DFT results

- Hf5Ge3 (space group I4/mcm), (001) surface: r2SCAN meta-GGA surface energy 1.8 J/m2
- Sc2TeO6 (space group P321): r2SCANh, of the electrons alone, at long wavelengths birefringence 0.053, refractive index 1.954
- Al2Cd5Te8 (space group I-4m2): r2SCAN+rVV10 with the gap of HSE06, with independent particles highest principal long-wave refractive index 2.70, energy of the single oscillator that stands for its dispersion 4.7 eV
- TiCu2P (space group I41/amd): r2SCAN meta-GGA bulk modulus 168 GPa
- Zr3SiO (space group Cmcm): r2SCAN, with independent particles film's extinction coefficient k at 365 nm 2.36, film's refractive index n at 365 nm 2.55
- ThGeO4 (space group I41/a): r2SCAN meta-GGA lattice thermal conductivity in its best direction at 300 K by the Boltzmann equation in r2SCAN 9.22 W/(m K)
- InZn2Zr (space group P4/mmm): r2SCAN meta-GGA shear modulus 65 GPa, Young's modulus 161 GPa
- PtPrSb (space group P63mc): r2SCAN, from the optical spectrum plasma energy of the free electrons 2.25 eV